PBEsol on rescaled r2SCAN geometries run on W (wolfram) (Im-3m) (remark: not checked against measurements) finished: bulk ballistic conductance per unit area along [1-1-1] at 300 K = 0.953 ×10¹⁵ S/m²
PBEsol + non-self-consistent spin-orbit coupling on rescaled r2SCAN geometries run on RuSi (ruthenium monosilicide) (Pm-3m) (remark: not checked against measurements) finished: bulk ballistic conductance per unit area along [1-21] at 300 K = 0.434 ×10¹⁵ S/m²
RPBE on rescaled r2SCAN geometries run on NbSi2 (P6222) (remark: not checked against measurements) finished: bulk ballistic conductance per unit area along [0001] at 300 K = 0.340 ×10¹⁵ S/m²
PBEsol + non-self-consistent spin-orbit coupling on rescaled r2SCAN geometries run on Ag (metallic silver) (Fm-3m) (remark: not checked against measurements) finished: bulk ballistic conductance per unit area along [111] at 300 K = 0.880 ×10¹⁵ S/m²
PBEsol on rescaled r2SCAN geometries run on Al (Fm-3m) (remark: not checked against measurements) finished: bulk ballistic conductance per unit area along [111] at 300 K = 1.48 ×10¹⁵ S/m²
PBEsol + non-self-consistent spin-orbit coupling on rescaled r2SCAN geometries run on RhAl (Pm-3m) (remark: not checked against measurements) finished: bulk ballistic conductance per unit area along [1-10] at 300 K = 0.422 ×10¹⁵ S/m²
PBEsol + non-self-consistent spin-orbit coupling on rescaled r2SCAN geometries run on TaP (tantalum monophosphide) (I4_1md) (remark: not checked against measurements) finished: bulk ballistic conductance per unit area along [1-10] at 300 K = 0.0382 ×10¹⁵ S/m²
PBEsol on rescaled r2SCAN geometries run on WC (P-6m2) (remark: not checked against measurements) finished: bulk ballistic conductance per unit area along [11-20] at 300 K = 0.303 ×10¹⁵ S/m²